Simulation summary

Compound & Space group & System & measured & Functional & Remark & Result \\
\hline
lithium niobate-type TiFeO3 & - & -1% biaxial strain in the (0001) plane & - & PBE & - & net magnetic moment 0.00 μB per atom \\
TiO2 & C2/c & - & TiO2 (anatase, I41/amd): smallest direct gap = 3.5 eV & HSE06 & - & calculated smallest direct gap 5.227 eV \\
tetragonal LaOCl & P4/nmm & +4.5% biaxial strain in the (100) plane & - & PBE & - & mean electron effective mass 1.13 electron masses \\
Mn6ZnGeC2 & P4/mmm & - & - & PBE & doubtful: it includes the strain energy of another functional's geometry & formation energy -0.04 eV per atom \\
ordered Ge0.5Si0.5O2 & P6_3mc & - & - & revPBE+D3(BJ) & - & volume 19.1 Å³ per atom \\
ordered Ta0.75Nb0.25C & C2/m & +1.6% uniaxial strain along [010] & - & PBEsol & - & volume 11.1 Å³ per atom \\
ordered Hf0.25Ti0.75Si0.75Ge0.25 & Pm & - & - & PET-OMAD-S (machine-learned potential) & without LO-TO splitting & highest zone-center phonon frequency 438 cm⁻¹ \\
SnO2 & P6_222 & - & - & PBE & doubtful & hole mass (harmonic mean over directions) 4.118 m_e \\
ordered ZrS1.25Se0.75 & - & two-dimensional crystal, +0.8% biaxial strain in its plane & - & PBEsol & - & ionization potential 5.99 eV \\
magnetite (Fe3O4) & Fd-3m & -2% uniaxial strain along [001] & unstrained Fe3O4 (magnetite, inverse spinel, Fd-3m): density = 5.18 g/cm³ & PBEsol & - & density 5.471 g/cm³; mean distance to the nearest neighbour 1.897 Å; shortest distance from O to its first shell of neighbours 1.853 Å; longest distance from O to its first shell of neighbours 2.036 Å; mean transverse strain 0.774 % \\
ZrAs & Fm-3m & +1% biaxial strain in the (001) plane & - & PBE & - & density of states within about 0.2 eV of the Fermi level 0.530 states/eV per atom; mean Fermi velocity 7.006 10⁵ m/s; mean in-plane stress, positive in tension 2.867 GPa \\
ordered In0.5Ga0.5Sb0.75P0.25 & R3m & +4.5% uniaxial strain along [11-20] & - & PBE & - & volume 31.3 Å³ per atom \\